low-density amorphous InGaZnO4 (5.53 g/cm³), Zn atom (bonded to 3 O; to 4 O without the defect; 2.74 Å from the defect) at interstitial H (charge -1; as a hydroxyl; nearest metals Ga at 2.4 Å, Ga at 2.5 Å, Zn at 2.5 Å, Zn at 2.7 Å and In at 2.9 Å) / r2SCAN (remark: not checked against measurements; a learned potential made the glass; metals trap two of the electrons, and in HSE06 such forms are almost never as stable as charge +1; includes a lasting rearrangement of the glass; without the cell's charged background, about 0.2 eV higher per unit of positive charge; with the core hole its sign may differ) / Zn 1s binding energy shift without final-state effects, relative to the Zn average in the defect-free film: 0.54 eV / Zn 1s BE shift (initial state only, same atom, defective minus pristine): 1.11 eV
rutile SnO2 (P42/mnm), copper dopant on a tin site, in its lowest form at each charge / DD-r2SCAN (remark: the spin is unsure; the supercell may bias an open shell's anisotropy; not checked against measurements) / dE_f/dε for biaxial strain in the (001) plane, tension positive, q = 0: 68 meV/% / dE_f/dε (uniaxial stress ∥ [100], tensile ε > 0, q = 0): 14 meV/%
amorphous In-Ga-Zn oxide (In:Ga:Zn = 5:1:6), O atom (bonded to 1 In and 3 Zn; 3.11 Å from the defect) at interstitial H (charge -1; as a hydroxyl; nearest metals Zn at 2.3 Å, In at 2.6 Å, In at 2.8 Å, Zn at 2.9 Å and In at 2.9 Å) / r2SCAN (remark: not checked against measurements; a learned potential made the glass; it may ionize in a larger cell; metals trap two of the electrons, and in HSE06 such forms are almost never as stable as charge +1; without the cell's charged background, about 0.2 eV higher per unit of positive charge; with the core hole its sign may differ) / O 1s binding energy shift without final-state effects, relative to the O average in the defect-free film: 0.19 eV / O 1s BE shift (initial state only, same atom, defective minus pristine): -0.10 eV
C (Fd-3m), substitutional rhenium atom, charge -1, no free-carrier scattering, 1e20 defects/cm³ / r2SCAN + T-matrix and Boltzmann transport (remark: this method missed its lab check on dopants that give free carriers) / mean phonon-defect scattering rate at 4 THz (mass perturbation only): 28 ns⁻¹ / mean phonon-defect scattering rate at 6 THz (mass perturbation only): 1500 ns⁻¹ / mean phonon-defect scattering rate at 8 THz (mass perturbation only): 230 ns⁻¹ / mean phonon-defect scattering rate at 12 THz (mass perturbation only): 75 ns⁻¹ / mean phonon-defect scattering rate at 16 THz (mass perturbation only): 54 ns⁻¹ / mean phonon-defect scattering rate at 24 THz (mass perturbation only): 76 ns⁻¹